When Ca5NbO6 (C2/m, no. 12) (ε_[100] = -1.2%, uniaxial) is calculated with PBEsol, the D(E) averaged from about 0.4 eV below to about 0.4 eV above EF is 0.470 states/eV per atom, the E_strained − E_unstrained is 1.153 meV/atom and the uniaxial stress σ (positive in tension) is -2.357 GPa.
We ran SCAN+rVV10 on Fe6Al3VSi2 (Cmmm, no. 65) (ε_[001] = +0.8%, uniaxial) and found that its D(E) averaged from about 0.4 eV below to about 0.4 eV above EF is 0.675 states/eV per atom.
We ran HSE06 on Hf3Nb5Ru4 (I4/mmm, no. 139) and found that its D(E) averaged from about 0.4 eV below to about 0.4 eV above EF is 0.439 states/eV per atom, its Γ-point frequency of the computational cell's topmost phonon branch is 229.4 cm^-1 and its alloy formation enthalpy from the P4/mmm parent compounds Hf2Ru and Nb2Ru is 44.69 meV/atom.
We ran PBEsol on Mg4Ag3PtSb4 (P-43m, no. 215) and found that its D(E) averaged from about 0.4 eV below to about 0.4 eV above EF is 0.216 states/eV per atom and its Γ-point frequency of the computational cell's topmost phonon branch is 240.5 cm^-1.
We ran HSE06 on NbTiAl10 (P312) and found that its D(E) averaged from about 0.4 eV below to about 0.4 eV above EF is 0.476 states/eV per atom.
We ran vdW-DF-cx on Zr2CN (P4mm, no. 99) and found that its D(E) averaged from about 0.4 eV below to about 0.4 eV above EF is 0.263 states/eV per atom.
When pyrite-type platinum diantimonide (Pa-3, no. 205) ((001)-plane biaxial strain: -2.25%) is calculated with rev-vdW-DF2, the D(E) averaged from about 0.4 eV below to about 0.4 eV above EF is 0.192 states/eV per atom, the E_strained − E_unstrained is 18.96 meV/atom and the direction-averaged in-plane stress σip (positive for tension) is -6.066 GPa.
We ran r2SCAN on Sr2Au3Ga (Pmm2, no. 25) and found that its D(E) averaged from about 0.4 eV below to about 0.4 eV above EF is 0.498 states/eV per atom.
When Ni5Sb (Cmmm, no. 65) is calculated with LDA, the D(E) averaged from about 0.4 eV below to about 0.4 eV above EF is 1.351 states/eV per atom.
When HfZrTi4 (Immm, no. 71) is calculated with HSE12s, the D(E) averaged from about 0.4 eV below to about 0.4 eV above EF is 0.731 states/eV per atom.
We ran MS-PBEl on VTa4TiC6 (P-3m1, no. 164) and found that its D(E) averaged from about 0.4 eV below to about 0.4 eV above EF is 0.344 states/eV per atom.
When Zr2ScFe3Pt6 (C2/m, no. 12) is calculated with LDA, the D(E) averaged from about 0.4 eV below to about 0.4 eV above EF is 0.756 states/eV per atom, the spin polarization around the Fermi energy is -78.89 % and the largest local spin magnetic moment μ_spin is 2.284 Bohr magnetons.